Compound & System & Method & Remark & Result \\
\hline
a-In–Ga–Zn–O with cation ratio In:Ga:Zn = 4:2:3 & O atom (bonded to 3 In; 3.94 Å from the defect) at interstitial H (charge +1; as a hydroxyl; nearest metals Zn at 2.3 Å, In at 2.6 Å, In at 2.6 Å, Zn at 2.6 Å and In at 3.0 Å) & HSE06 on r²SCAN geometries & such values missed their lab check; a learned potential made the glass; the structure isn't a minimum in HSE06; includes a lasting rearrangement of the glass & C_Q(¹⁷O) 4.17 MHz \\
InGaZnO4 quenched into the amorphous state at 270 K ps⁻¹ & O atom (bonded to 2 Ga and 2 Zn at 1.86 to 2.21 Å), defect-free quenched configuration #4 & r2SCAN & such values missed their lab check; a learned potential made the glass & C_Q(¹⁷O) -3.88 MHz; asymmetry parameter η of the electric field gradient tensor 0.84 \\